Compound	Case	Theory	Remark	Result
clean TiN(100) surface	reaction C6H5S* + H2 → PhSH + H* at a full inhibitor layer of benzenethiol (bound by PhSH → C6H5S* + ½ H2; 2.8 per nm²), lateral cell area: 1.78 nm²	r2SCAN+rVV10	this method missed its lab check on layers' densities and losses	activation energy from the adsorbed state 1.01 eV; ΔE‡ relative to the separated reactants 0.82 eV; adsorbed-product state energy with respect to the isolated reactants 0.70 eV
aminated monoclinic HfO2(001), with 3.8 bridging NH2 and 3.8 bridging OH per nm²	reaction MoF6 → MoF5* + F*, 1.06 nm² cell	r2SCAN+rVV10	this method missed its lab check on barriers; includes a surface proton's move; other bonds change too; the slab has a lower form	activation energy from the adsorbed state 0.27 eV
amorphous SiO₂ film surface with an areal OH density of 4.1/nm²	reaction O-H* + AlH3(NMe3) → O-AlH2(NMe3)* + H2 (AlH3(NMe3) = trihydrido(trimethylamine)aluminium), lateral cell area: 1.45 nm²	r2SCAN+rVV10	this method missed its lab check on barriers; one patch of a glass that a learned potential made; the slab has a lower form	activation energy from the adsorbed state 0.42 eV; ΔE‡ relative to the separated reactants -0.75 eV